{"compound": "Pt at the Σ13 (510)[001] STGB in bcc Mo", "system": "one segregated atom for every 0.76 nm² of boundary", "method": "DFT (r2SCAN)", "remark": "only its sign was checked against measurements", "Rice-Wang change in the work of separation per solute atom (negative if embrittling) (solute at its most stable site on either fracture surface) [eV]": -1.08, "change in the work of separation per area (solute at its most stable site on either fracture surface) [J/m²]": -0.23}
{"compound": "Ta solute atom in the Σ9 (114)/[1-10] symmetric tilt GB of face-centred cubic Ir", "system": "one segregated atom for every 1.25 nm² of boundary", "method": "DFT (PBEsol)", "remark": "only its sign in r2SCAN was checked against measurements; the parted cell's thin grains changed as it relaxed", "Rice-Wang change in the work of separation per solute atom (negative if embrittling) (solute at its most stable site on either fracture surface) [eV]": 0.22}
{"compound": "Ag at the coincidence interface of Mo(110) with Ru(0001)", "system": "one solute atom per 1.05 nm², matched at 15:16 surface cells, rotated by 24.7°, Ru strained by 3% and 0.9%", "method": "DFT (PBEsol)", "remark": "the same calculation in r2SCAN missed its lab check; an idealized interface, with no sites tried inside the Ru", "Rice-Wang change in the work of separation per solute atom (negative if embrittling) (solute on the Mo fracture surface) [eV]": -1.09}
{"compound": "Mg at the (10-13)[1-210] symmetric tilt grain boundary of hcp Ru", "system": "one segregated atom for every 0.67 nm² of boundary", "method": "DFT (PBEsol)", "remark": "only its sign in r2SCAN was checked against measurements", "Rice-Wang change in the work of separation per solute atom (negative if embrittling) (solute at its most stable site on either fracture surface) [eV]": -1.67}
{"compound": "C substituted at Si sites of the B20 CoSi(001)/WC-type TaN(0001) coincidence interface, Ta-terminated on the TaN side", "system": "interfacial solute density of one atom per 1.54 nm², 8:21 surface cells in coincidence at 0°, TaN side strained by -0.5% and -1.5%", "method": "DFT (r2SCAN)", "remark": "this method missed its lab check; an idealized interface, with no sites tried inside the TaN; r2SCAN probably overstates its magnetism; may not be fully relaxed; the host has moments that may be an artifact; the interface was relaxed in a higher electronic state; the conductor would break within itself first", "Rice-Wang change in the work of separation per solute atom (negative if embrittling) (solute on the TaN fracture surface) [eV]": 0.64, "change in the work of separation per area (solute on the TaN fracture surface) [J/m²]": 0.07}
{"compound": "substitutional P on Sc sites at the Al₃Sc(111)/TaN(0001) interface (WC-type TaN, Ta-terminated)", "system": "interfacial solute density of one atom per 0.87 nm², 1:4 surface cells in coincidence at 0°, TaN side strained by -1.6% and -1.6%", "method": "DFT (PBEsol)", "remark": "the same calculation in r2SCAN missed its lab check; an idealized interface, with no sites tried inside the TaN; the conductor would break within itself first", "Rice-Wang change in the work of separation per solute atom (negative if embrittling) (solute on the TaN fracture surface) [eV]": -1.14}
{"compound": "Nb in the symmetric tilt Σ3(112)/[1-10] GB of fcc Cu", "system": "one segregated atom for every 0.63 nm² of boundary", "method": "RPBE", "remark": "only its sign in r2SCAN was checked against measurements", "Rice-Wang change in the work of separation per solute atom (negative if embrittling) (solute left where the cleavage finds it) [eV]": 0.48}
{"compound": "interstitial F at the Si-terminated NiSi₂(111)/N-terminated TiN(111) coincidence interface", "system": "interfacial solute density of one atom per 0.88 nm², 7:12 surface cells in coincidence at 10.9°, TiN side strained by -2.8% and -2.8%", "method": "DFT (PBEsol)", "remark": "the same calculation in r2SCAN missed its lab check; an idealized interface, with no sites tried inside the TiN; the fracture surfaces are metastable; the conductor would break within itself first", "Rice-Wang change in the work of separation per solute atom (negative if embrittling) (solute on the NiSi2 fracture surface) [eV]": -2.02}
{"compound": "argon at the coincidence interface joining Cu(111) to bcc Ta(110)", "system": "1 solute per 0.78 nm², 14:10 surface unit cell match, twist angle 10.2°, Ta strain 3.1% and -2.7%", "method": "RPBE", "remark": "the same calculation in r2SCAN missed its lab check; an idealized interface, with no sites tried inside the Ta; the conductor would break within itself first", "Rice-Wang change in the work of separation per solute atom (negative if embrittling) (solute on the Ta fracture surface) [eV]": -5.09}
{"compound": "Cl substituting for Si at the coincidence interface of Si-terminated CoSi2(111) with Ta-terminated WC-type TaN(0001)", "system": "one solute atom per 0.86 nm², matched at 7:12 surface cells, rotated by 10.9°, TaN strained by -2.2% and -2.2%", "method": "RPBE", "remark": "the same calculation in r2SCAN missed its lab check; an idealized interface, with no sites tried inside the TaN; the conductor would break within itself first", "Rice-Wang change in the work of separation per solute atom (negative if embrittling) (solute on the TaN fracture surface) [eV]": -3.74}
{"compound": "Cl at the coincidence-site-lattice interface Ru(0001)/β-Si₃N₄(0001)", "system": "interfacial solute density of one atom per 1.58 nm², 25:3 surface cells in coincidence at 30°, Si₃N₄ side strained by 2.6% and 2.6%", "method": "DFT (PBEsol)", "remark": "the same calculation in r2SCAN missed its lab check; an idealized interface, with no sites tried inside the Si3N4; the fracture surfaces are metastable; includes a transfer of charge that parted faces wouldn't have", "Rice-Wang change in the work of separation per solute atom (negative if embrittling) (solute on the Si3N4 fracture surface) [eV]": -2.18}
{"compound": "Zn at the coincidence-site interface joining Ru(0001) to TiN(001)", "system": "interfacial solute density of one atom per 1.01 nm², 16:11 surface cells in coincidence at 4.3°, TiN side strained by 3.1% and -0.2%", "method": "DFT (r2SCAN)", "remark": "this method missed its lab check; an idealized interface, with no sites tried inside the TiN", "Rice-Wang change in the work of separation per solute atom (negative if embrittling) (solute on the TiN fracture surface) [eV]": 1.79, "change in the work of separation per area (solute on the TiN fracture surface) [J/m²]": 0.28}
{"compound": "Ru substituting for Al at the coincidence interface of Al3Sc(111) with N-terminated TiN(111)", "system": "one solute atom per 0.87 nm², matched at 1:4 surface cells, rotated by 0°, TiN strained by -3.4% and -3.4%", "method": "RPBE", "remark": "the same calculation in r2SCAN missed its lab check; an idealized interface, with no sites tried inside the TiN; the conductor would break within itself first", "Rice-Wang change in the work of separation per solute atom (negative if embrittling) (solute on the Al3Sc fracture surface) [eV]": 0.57}
{"compound": "sulfur segregated at the Cu(111)∥Mo(110) coincidence interface", "system": "1 solute per 1.11 nm², 10:8 surface unit cell match, twist angle 5.3°, Mo strain 0.3% and -1.7%", "method": "DFT (r2SCAN)", "remark": "this method missed its lab check; an idealized interface, with no sites tried inside the Mo; the conductor would break within itself first", "Rice-Wang change in the work of separation per solute atom (negative if embrittling) (solute on the Mo fracture surface) [eV]": -3.23, "change in the work of separation per area (solute on the Mo fracture surface) [J/m²]": -0.47}
{"compound": "N at the Σ9 (114)[1-10] symmetric tilt grain boundary in bcc W", "system": "one solute atom per 0.85 nm²", "method": "RPBE", "remark": "only its sign in r2SCAN was checked against measurements", "Rice-Wang change in the work of separation per solute atom (negative if embrittling) (solute at its most stable site on either fracture surface) [eV]": -1.37}
{"compound": "Co at the coincidence interface of Ir(111) with TiN(001)", "system": "one solute atom per 1.02 nm², matched at 16:11 surface cells, rotated by 4.3°, TiN strained by 3.6% and 0.3%", "method": "DFT (r2SCAN)", "remark": "this method missed its lab check; an idealized interface, with no sites tried inside the TiN", "Rice-Wang change in the work of separation per solute atom (negative if embrittling) (solute on the Ir fracture surface) [eV]": -0.11, "change in the work of separation per area (solute on the Ir fracture surface) [J/m²]": -0.02}
{"compound": "Cu_Sc at the CSL interface between Al₃Sc(111) and wurtzite AlN(000-1) with N termination of the AlN", "system": "interfacial solute density of one atom per 1.16 nm², 4:13 surface cells in coincidence at 13.9°, AlN side strained by 3.2% and 3.2%", "method": "DFT (PBEsol)", "remark": "the same calculation in r2SCAN missed its lab check; an idealized interface, with no sites tried inside the AlN; the conductor would break within itself first; the fracture surfaces are metastable; includes a transfer of charge that parted faces wouldn't have", "Rice-Wang change in the work of separation per solute atom (negative if embrittling) (solute on the AlN fracture surface) [eV]": 0.09}
{"compound": "palladium segregated at the Cu(111)∥Ti(0001) coincidence interface", "system": "1 solute per 0.66 nm², 4:3 surface unit cell match, twist angle 30°, Ti strain -0.6% and -0.6%", "method": "DFT (r2SCAN)", "remark": "this method missed its lab check; an idealized interface, with no sites tried inside the Ti; the conductor would break within itself first", "Rice-Wang change in the work of separation per solute atom (negative if embrittling) (solute on the Ti fracture surface) [eV]": -0.04, "change in the work of separation per area (solute on the Ti fracture surface) [J/m²]": -0.01}
{"compound": "Ru substituting for Si at the coincidence interface of C54 TiSi₂(001) with Ti-terminated TiN(111)", "system": "one solute atom per 1.38 nm², matched at 7:19 surface cells, rotated by 4.2°, TiN strained by -3.1% and -3.6%, with a the shortest axis and c the longest", "method": "DFT (r2SCAN)", "remark": "this method missed its lab check; an idealized interface, with no sites tried inside the TiN; may depend strongly on the coverage; the host has moments that may be an artifact; the interface was relaxed in a higher electronic state; the conductor would break within itself first", "Rice-Wang change in the work of separation per solute atom (negative if embrittling) (solute on the TiN fracture surface) [eV]": 1.66, "change in the work of separation per area (solute on the TiN fracture surface) [J/m²]": 0.19}
{"compound": "Ni replacing Cu at the (112)[1-10] STGB in θ-CuAl₂", "system": "one segregated atom for every 0.83 nm² of boundary", "method": "DFT (PBEsol)", "remark": "not checked against measurements; the fracture surfaces are metastable", "Rice-Wang change in the work of separation per solute atom (negative if embrittling) (solute at its most stable site on either fracture surface) [eV]": 0.39}